Calculated properties

DFT-PBEsol run on (001)-oriented Sr5Ga2 surface (space group C2/c, #15), thickness t = 12.1 Å finished: surface energy σ = 0.60 J/m^2
DFT (r2SCAN) run on (010)-oriented Sn2BiSbTe5 surface (space group Cm, #8), thickness t = 9.3 Å finished: surface energy σ = 0.23 J/m^2
DFT (r2SCAN) run on RuTlF6 (space group R-3m), (11-20) surface, 15.5 Å film finished: surface energy σ = 0.10 J/m^2
DFT (r2SCAN) run on (101)-oriented Ag7Cu3 surface (space group P4/mmm, #123), thickness t = 8.5 Å finished: surface energy σ = 1.25 J/m^2
PET-OMat-S (machine-learned potential) run on (110)-oriented Rb2PdCl3I surface (space group Amm2, #38), thickness t = 6.2 Å finished: surface energy σ = 0.13 J/m^2
DFT (LDA) run on (110)-oriented barium fluorosilicate surface (space group Fm-3m, #225), thickness t = 12.1 Å (remark: doubtful: it includes the strain energy of another functional's geometry) finished: surface energy σ = 0.55 J/m^2
DFT (LDA) run on (11-20)-oriented NiAg2Al5 surface (space group R3m, #160), thickness t = 5.7 Å (remark: doubtful: it includes the strain energy of another functional's geometry) finished: surface energy σ = 1.32 J/m^2
DFT-PBEsol run on (100)-oriented EuGa4 surface (space group I4/mmm, #139), thickness t = 4.3 Å finished: surface energy σ = 0.90 J/m^2
r2SCAN+rVV10 run on (001)-oriented Co4Ni5 surface (space group I4/mmm, #139), thickness t = 6.9 Å (remark: doubtful: it includes the strain energy of another functional's geometry) finished: surface energy σ = 2.85 J/m^2
DFT (r2SCAN) run on (001)-oriented YZn2Sn2 surface (space group Cmcm, #63), thickness t = 6.5 Å (remark: doubtful: it includes the strain energy of another functional's geometry) finished: surface energy σ = 0.91 J/m^2
hybrid DFT (HSE06) run on (100)-oriented SrRuP surface (space group P4/nmm, #129), thickness t = 6.0 Å (remark: doubtful: it includes the strain energy of another functional's geometry) finished: surface energy σ = 1.23 J/m^2
DFT (LDA) run on (10-11)-oriented Cu2SnP2 surface (space group P-3m1, #164), thickness t = 5.9 Å (remark: doubtful: it includes the strain energy of another functional's geometry) finished: surface energy σ = 0.66 J/m^2
DFT-PBEsol run on (110)-oriented TaRuAu surface (space group I4mm, #107), thickness t = 9.3 Å finished: surface energy σ = 2.14 J/m^2
r2SCAN+SOC run on (010)-oriented SrZn2Al5 surface (space group Immm, #71), thickness t = 7.3 Å (remark: doubtful: it includes the strain energy of another functional's geometry) finished: surface energy σ = 0.90 J/m^2
hybrid DFT (HSE06) run on (10-10)-oriented Ba2PdSn6 surface (space group P-3m1, #164), thickness t = 17.8 Å (remark: doubtful: it includes the strain energy of another functional's geometry) finished: surface energy σ = 0.35 J/m^2
r2SCAN+D3(BJ) run on (100)-oriented CuGaAl surface (space group P4/nmm, #129), thickness t = 22.4 Å finished: surface energy σ = 1.57 J/m^2